| Formula | Space group | Method | Result |
|---|---|---|---|
| Rb3Ag2CeF9 | #164 | DFT (r2SCAN) | electron density of states mass 39 m_e; effective density of conduction states at 300 K 6.1e+21 per cm³; distance to the next conduction band 0.28 eV; hole mass 26 m_e; hole density of states mass 15 m_e; effective density of valence states at 300 K 1.5e+21 per cm³ |
| Ca3Pd2Ga3Ge | #189 | DFT (r2SCAN) | mean Bader basin volume (Ca) 13.4 Å³; mean Bader basin volume (Pd) 27.4 Å³; mean Bader basin volume (Ga) 21.5 Å³; mean Bader basin volume (Ge) 24.2 Å³ |
| Ni5Pt2Cu2 | C2/m | DFT (r2SCAN) | mean Bader basin volume (Ni) 10.6 Å³; mean Bader basin volume (Pt) 16.8 Å³; mean Bader basin volume (Cu) 10.5 Å³ |
| MnFeRh14 | P4/mmm | DFT (r2SCAN) | field gradient Vzz (Mn) 0.86 ×10²¹ V/m²; field gradient's asymmetry (Mn) 0.15; quadrupole coupling size (Mn) 6.89 MHz; highest NQR line (Mn) 2.06 MHz; field gradient Vzz (Fe) -0.73 ×10²¹ V/m²; field gradient's asymmetry (Fe) 0.17 |